cubic TiOsZnSn (F-43m, No. 216) by r2SCAN => density 11.01 g/cm³, energy above competing phases 283 meV/atom, cohesive energy 4.51 eV/atom
NiRh3Pt (Cm) by PBE => density 13.54 g/cm³, energy above competing phases 31 meV/atom, cohesive energy 5.50 eV/atom, states at Fermi level 1.67 per eV per atom
orthorhombic GdCrC2 (Amm2, No. 38) by r2SCAN => density 7.34 g/cm³, energy above competing phases 83 meV/atom, cohesive energy 5.90 eV/atom, states at Fermi level 0.46 per eV per atom
tetragonal GeS2 (P42/nmc, No. 137) by r2SCAN+D4 => density 3.39 g/cm³, energy above competing phases 29 meV/atom [measured: GeS2 (phase not stated): density 2.94 g/cm³ (287 K)]